First-principles data

trigonal BaSi2 in P-3m1, +1.5% biaxial strain in the (10-10) plane, other dimensions held
functional: HSE
density of electronic states g(E) within roughly 0.2 eV on either side of the Fermi level: 0.187 states/eV per atom
mean Fermi velocity ⟨vF⟩: 6.052 10⁵ m/s
E_strained − E_unstrained: 4.460 meV per atom
direction-averaged in-plane stress σip (positive for tension): 1.867 GPa

TaV2C in Cmcm
functional: SevenNet-l3i5 (machine-learned potential)
cell volume per atom: 12 A^3/atom